| crystal | symmetry | system | functional | minimum C-Si distance [Å] | displacement of C from the ideal lattice site [Å] |
|---|---|---|---|---|---|
| NiSi | #62 | Al_Si–C_Ni pair with C off-center, MnP type structure, 96-site supercell, 2.17 Å apart, on lattice sites 2.36 Å apart, sharing 2 host neighbours, C beside 3 Si and 1 Ni | DFT-r2SCAN | 1.88 | 0.94 |